Calculated properties

compound & system & method & remark & ETS relative to the gas-phase reactant [eV] \\
\hline
reaction Ru(cymene)(tmm)* → Ru(CH2C(CH)CH2)(cymene)* + H* on Ru(0001) precovered with 3.8 NH per nm² & 1.59 nm² cell, cymene: p-cymene, tmm: trimethylenemethane & r2SCAN+rVV10//rev-vdW-DF2 & the same calculation in rev-vdW-DF2 missed its lab check on clean surfaces' barriers; any barrier to entering the layer is left out & -0.76 \\
(CH3)2NNH2* → N(CH3)2* + NH2* step on acac-precovered Mo(110) (2.3 acac nm⁻²) & 1.75 nm² cell, acac: acetylacetonate & r2SCAN+rVV10//rev-vdW-DF2 & the same calculation in rev-vdW-DF2 missed its lab check on clean surfaces' barriers; the layer has a lower arrangement that the search missed; any barrier to entering the layer is left out & -0.86 \\
N2H4* → NH2NH* + H* on Rh(211) already carrying 5.6 × 10¹⁴ Cl adatoms/cm² & 1.07 nm² surface supercell & r2SCAN+rVV10//rev-vdW-DF2 & the same calculation in rev-vdW-DF2 missed its lab check on clean surfaces' barriers; the layer rearranges into a higher form than its reference, and a lower one may exist; any barrier to entering the layer is left out; the slab's lower magnetic state isn't used & -0.98 \\
reaction Ir(C2H4)2(Cp)* → Ir(cyclo[CCHCHCHCH])(C2H4)2* + H* on Ir(211) precovered with 7.7 O per nm² & 1.82 nm² surface supercell & rev-vdW-DF2 & this method missed its lab check on clean surfaces' barriers; any barrier to entering the layer is left out & -1.13 \\